Simulation summary

PBE0-D3(BJ) on r2SCAN+rVV10 geometries predicts that one Kr atom in a-HfO$_2$ (at one supercell's bottleneck, with a closest Kr–O contact of 2.43 Å and its centre 1.18 Å from the nearest atom of the empty host) (remark: not checked against measurements; a learned potential made the glass; bonds of the glass change; the gas only turns or shifts at the saddle; the barrier is only a lower bound for its path; a lower path may be missing) has a barrier to permeation (highest point of the easiest path through the glass, relative to the free gas) of 7.18 eV and a barrier to diffusion (highest point of the easiest path through the glass, relative to the lowest site) of 4.93 eV.
PBE0-D3(BJ)//ωB97X-D3(BJ) predicts that the gas-phase ion-pair formation e⁻ + ZnCp2 → ZnCp⁺ + Cp⁻ + e⁻ (remark: not checked against measurements) has a thermochemical threshold energy at 0 K of 8.26 eV.
harmonic transition-state theory on RPBE//rev-vdW-DF2 predicts that the surface reaction Ir(PF$_3$)$_3$_ads → Ir(PF$_3$)$_2$_ads + PF$_3$_ads at the Al/Ir-terminated (110) surface of IrAl (remark: a lower path, on which other bonds change too, may exist) has a log10 of the forward rate constant in s⁻¹ (200 °C) of 7.5, a log10 of the forward rate constant in s⁻¹ (300 °C) of 8.7, a log10 of the forward rate constant in s⁻¹ (400 °C) of 9.5 and a log10 of the backward rate constant in s⁻¹ (300 °C, per site at unit coverages) of -0.6.
HSE06 on r2SCAN geometries gives an O atom (bonded to 1 In and 2 Ga; to 1 In and 1 Ga without the defect; 2.62 Å from the defect) at interstitial H (charge -1; as H on metal; nearest metals Ga at 1.6 Å, Ga at 2.5 Å, In at 2.7 Å, Ga at 2.9 Å and Ga at 3.4 Å) in amorphous In-Ga-Zn oxide (In:Ga:Zn = 1:4:1) (remark: such values missed their lab check; a learned potential made the glass; usually not the lowest form at this charge) a quadrupole coupling C_Q of ¹⁷O of 4.53 MHz.